When gaseous Ru(NMe2)⁻ (anion of: (dimethylamido)ruthenium) is calculated with ωB97M-V//ωB97X-D3(BJ) (remark: spin-contaminated), the spin multiplicity of the ground state is 3.
When the aqueous cleavage of the Si-O bond of Si(C2H5)(OH)2-OSiH3 (a cluster model of a low-k film or a silane's monolayer) by water (helped by H3PO4) (extra explicit waters: 3, etchant: 1 M, mechanism: associative, path: alternative to the lowest found) is calculated with LC-ωPBE-D3(BJ)/SMD//B3LYP-D4 (remark: this method missed its lab check), the free energy of activation ΔG_act (25 °C, max. rise from reactants or any prior minimum) is 99.3 kJ mol⁻¹.
We ran optB88-vdW//rev-vdW-DF2 on the reaction MoHCp2* → MoCp2* + H* on Mo(321) (remark: this method puts whole depositions too far uphill) and found that its reaction energy at infinite separation of the adsorbed species is -0.30 eV.
When the surface dissociation step SiFI₂* + * → SiFI* + I* on Ni/Si-terminated NiSi(111) is calculated with harmonic transition-state theory on optB88-vdW//rev-vdW-DF2 (remark: the same calculation in rev-vdW-DF2 missed its lab check on barriers), the base-10 logarithm of the forward reaction rate constant in s⁻¹ at 200 °C is 11.8, the base-10 logarithm of the forward reaction rate constant in s⁻¹ at 300 °C is 12.0 and the base-10 logarithm of the forward reaction rate constant in s⁻¹ at 400 °C is 12.1.
When dissociative ionization of gaseous Si(O)H(OH) into SiO(OH) + H⁺ + 2 e⁻ by electron impact is calculated with PBE0-D3(BJ)//ωB97X-D3(BJ) (remark: not checked against measurements), the reaction threshold energy from thermochemistry at 0 K is 17.20 eV.
When (Y, V)-codoped t-ZrO₂ (P42/nmc) with dopants on 9.38% and 9.38% of cation sites, respectively (relaxed lattice parameters and positions (zero stress), one Zr₂₆Y₃V₃O₆₄ SQS, no configurational averaging) is calculated with r2SCAN+rVV10, the effective coordination number of Y is 7.5, the mean Y bond length is 2.304 Å, the effective coordination number of Zr is 6.4, the mean Zr bond length is 2.140 Å, the effective coordination number of V is 4.0 and the mean V bond length is 1.753 Å.
We ran DD-RSH-CAM on an Alᵢ center in MgO (magnesia) [Fm3̄m] (remark: a further charge may be stable; a lower state may be missing; this method missed its lab check) and found that its maximum stable charge state is 3 e and its minimum stable charge state is 0.00 e.
When a La_Zr center in ferroelectric orthorhombic zirconium oxide is calculated with HSE06 hybrid DFT (remark: not checked against measurements), the maximum stable charge state is 1 e and the minimum stable charge state is -1 e.
When a surface W atom (bonded to H and 10 W; level with the adsorbate-free surface's top heavy atom; one of 2 alike) beside reacted SiHMe3 (split into C3H9Si (on W) and H (on W)) on pristine tungsten (110) substrate (surface coverage 0.88 nm⁻²) is calculated with PBEsol ΔSCF on r2SCAN+rVV10 geometries (remark: its lab check passed, but had no case like this; other products may be lower), the Fermi-referenced W 4f7/2 XPS binding energy calibrated to a single measured peak is 31.20 eV and the E_B(W 4f7/2) − E_B(substrate W 4f7/2) is -0.19 eV.
When the gas-phase dissociative ionization e⁻ + TaPhF4 → TaPhF3⁺ + F + 2 e⁻ is calculated with B2GP-PLYP-D3(BJ)//ωB97X-D3(BJ) (remark: not checked against measurements), the reaction threshold energy from thermochemistry at 0 K is 12.64 eV.
When an N vacancy near the interface of Al2O3 on GaN(0001) (1.5 Å into the GaN from interface 1, the Ga face, (0001), of GaN against Al2O3, at a site bonded to 4 Ga) is calculated with TASK (remark: one site in one model; not converged with the cell's size; the same calculation in HSE06 missed its lab check), the U_eff (q = -1) is 1.51 eV and the U_eff (q = -2) is -0.01 eV.
When the GeH₂(OH)-GeH₃ + CH3COOOH reaction (aqueous Ge-Ge oxidation, cluster model of Ge) (stepwise oxidation mechanism, 3 additional explicit waters, etchant concentration 1 mol/L) is calculated with PBE0-D3(BJ)/SMD//B3LYP-D4 (remark: this method missed its lab check; B3LYP-D4 and ωB97M-V disagree, so the saddle may be misplaced; ωB97M-V's barriers for Ge and SiGe are far above those from measured etch rates), the free energy of activation ΔG_act (25 °C, max. rise from reactants or any prior minimum) is 91.4 kJ mol⁻¹ and the base-10 logarithm of the per-bond Eyring rate in s⁻¹ at 25 °C and an etchant concentration of 1 mol L⁻¹ is -3.2.
We ran r2SCAN-D4//ωB97X-D3(BJ) on cleavage of the SnCl₃–NCO bond in gas-phase SnCl₃(NCO) (remark: not checked against measurements) and found that its bond dissociation energy D_0 is 3.29 eV.
When polar orthorhombic (Pca21) ZrO₂ with Ca on 3.12% of the cation sites and compensating vacancies on 1.56% of the O sites ((001) film with ε_xx = ε_yy = -3% in the film plane, one quasirandom Zr₃₁CaO₆₃ supercell, monodomain, index 1 for the long axis, index 3 for the polarization direction relative to fluorite) is calculated with r2SCAN+rVV10 (remark: not checked against measurements), the stiffness coefficient C44 is 88 GPa, the stiffness coefficient C55 is 95 GPa and the stiffness coefficient C66 is 138 GPa.
When (La, Ga) co-substituted perovskite SrTiO₃ (4 La on Sr sites and 4 Ga on Ti sites per 8 formula units) (single stress-free SQS, space group P1, pseudocubic axes a ≤ b ≤ c, single-domain response at 0 K and constant strain) is calculated with GGA-PBEsol (remark: the same calculation in r2SCAN+rVV10 missed its lab check; the cell is polar, so this may be a frozen ferroelectric's response; omits the quantum motion that keeps real SrTiO3 non-polar), the dielectric constant along a between fields of ±1 MV/cm is 63.5, the induced dipole moment per unit volume along a at 1 MV/cm (stiffer bias polarity) is 5.39 μC/cm2, the stored energy density ∫E dP from 0 to 1 MV/cm along a, in the stiffer sense is 2.55 J/cm³, the induced polarization along the a axis at 1 MV/cm for the softer field polarity is 5.67 μC/cm2 and the dielectric energy density under 1 MV/cm applied in the more polarizable sense along a is 2.70 J/cm³.
When gaseous Ni(acac)2⁺ (doublet, cation of: bis(acetylacetonato)nickel) is calculated with ωB97X-D3(BJ) (remark: a ground state's spin is unsure), the ZPE is 6.177 eV.